Formula	Case	Method	Remark	Result
F on O's site in amorphous Ga-Zn oxide (Ga:Zn = 1:5)	at an O site originally bonded to Zn at 1.89 Å, Zn at 1.94 Å, Zn at 1.96 Å, Zn at 2.19 Å	r²SCAN	a learned potential made the glass; not checked against measurements; one site in one model	O vacancy filling energy relative to ½F2 (q = 0 empty, q = +1 filled, E_F at the CBM, negative if exothermic) -4.07 eV; O vacancy filling energy relative to ½F2 (q = +2 empty, q = +1 filled, E_F at the CBM, negative if exothermic) -4.40 eV
Ge–Ge oxidation by H2O2(aq) in the GeF3-GeH3 cluster model of Ge	extra explicit H2O: 3, etchant: 1 mol/L, reaction type: multistep oxidation	ωB97M-V/SMD//B3LYP-D4	this method missed its lab check	ΔE_el(separated reactants → reactant complex) -29.1 kJ/mol; electronic energy of the first transition state relative to the separated reactants (Ge-O forms, Ge-Ge breaks and H transfer) -10.8 kJ/mol; electronic energy of the first intermediate relative to the separated reactants (with the bond broken and nothing in its place) -46.3 kJ/mol; electronic energy of the second intermediate relative to the separated reactants (with the bond broken and nothing in its place) -36.5 kJ/mol; electronic energy of the third intermediate relative to the separated reactants (with the bond broken and nothing in its place) -43.9 kJ/mol; electronic energy of the fourth transition state relative to the separated reactants (Ge-O forms, O-O breaks and H transfer) 47.2 kJ/mol
diamond cubic elemental silicon	B(Si)-Sn(Si), charge state -1, C_3v symmetry	PBEsol at r2SCAN's lattice	-	average B–Si bond length (3 bonds of the defect B, 64-site supercell, single k-point) 2.051 angstrom
decomposition of surface-bound Co(PF2) to Co* and PF2* on Al/Co-terminated CoAl (110)	-	RPBE//rev-vdW-DF2	-	activation energy from the adsorbed reactant 0.07 eV